C$_{10}$H$_7$BrClNO [P-1, #2] / r2SCAN+rVV10 shifted to the HSE06 gap / refractive index at long wavelengths: 1.90 / electronic permittivity: 3.59 / refractive index at 589 nm: 1.99 / birefringence at long wavelengths: 0.532 / birefringence at 589 nm: 0.685 / Abbe number: 11
AgNiSnS4 [Imma] / r2SCAN / sizes of spin moments (with spin-orbit coupling, Ni): 0.93 μB / net spin moment (with spin-orbit coupling): 1.00 μB per formula unit
Bi3NF6 [Pbcm] / r2SCAN / gap slope with pressure: -44.6 meV/GPa / computed gap slope with log volume: 2.88 eV / computed least direct gap slope with log volume: 2.82 eV / hydrostatic bulk modulus: 64.6 GPa
ZrRh2Ir [P4/mmm] / r2SCAN / permittivity at 633 nm (ε1): -5.6 / permittivity at 633 nm (ε2): 25
CaNiCuGa2 [I-4m2] / r2SCAN / wavelength (dip in reflectance): 630 nm / reflectance (dip in reflectance): 51 %
CdNa$_2$OTe [P4/mmm, #123] / r2SCAN / nearest neighbours (Cd–O): 2.23 Å / nearest neighbours (Na–O): 2.33 Å / nearest neighbours (Na–Te): 3.22 Å
CuNb$_2$Pt$_9$ [P4/mmm, #123] / r2SCAN / shear modulus: 98.3 GPa / Young's modulus: 261 GPa / Poisson ratio: 0.33 / density: 18.2 g/cm³ / hydrostatic bulk modulus: 256 GPa / universal anisotropy index: 0.42
MoSbTa [P4/nmm, #129] / r2SCAN+rVV10 / interband ε2 (3 eV): 18 / interband ε2 (5 eV): 15
CsK$_3$O$_5$Sb$_2$ [Cm, #8] / r2SCAN / electron mass (along b): 1.6 m_e / electron mass (at 8° from [101]): 1.8 m_e / electron mass (at 22° from [10−1]): 2.5 m_e
HoO$_4$P [I4$_1$/amd, #141] / r2SCAN / electrons per atom (filled shells, Ho 5d): 1.2 / band centre from the valence band top (filled shells, Ho 5d): -3.42 eV / electrons per atom (filled shells, P 3p): 1.0 / band centre from the valence band top (filled shells, P 3p): -5.06 eV / electrons per atom (filled shells, O 2p): 5.0 / band centre from the valence band top (filled shells, O 2p): -2.62 eV
Sc3HfTi2N6 [C2/m] / r2SCAN / quadrupole coupling size (Ti): 2.97 MHz / highest NQR line (Ti): 0.633 MHz
As$_2$AuSn [C2/m, #12] / r2SCAN / resistivity times mean free path along worst axis: 20.3 ×10⁻¹⁶ Ω m²
Mg3In6Ga2 [I4/mmm] / r2SCAN / volume: 24.3 Å³ per atom
RbHSO4 [P21/c] / r2SCAN / formation energy: -1.67 eV per atom; vs experimental value: RbHSO4 (orthorhombic): formation enthalpy = -273.7 kcal/mol
MnPdAuIn [F-43m] / r2SCAN / magnetic moment: 1.10 μB per atom
HfAuSi [Pnma] / r2SCAN / nearest neighbours (Au–Si): 2.48 Å / nearest neighbours (Hf–Si): 2.80 Å